PBEsol gives the CNNb$_2$ (10-10) surface in No. 166 (film thickness 5.4 Å) a vacuum work function of 4.26 eV.
PBE+D3(BJ) predicts that an atomically thin sheet of niobium(IV) oxide (NbO$_2$) in No. 194 (4-layer-thick film) has a vacuum work function of 7.08 eV.
PBE predicts that the (010) surface plane of Fe$_2$PtNi intermetallic in No. 12 (film thickness 8.0 Å) has a vacuum work function of 4.45 eV.
PBEsol predicts that the pyrite-type nickel disulphide (001) surface (film thickness 11.0 Å) has a vacuum work function of 4.95 eV.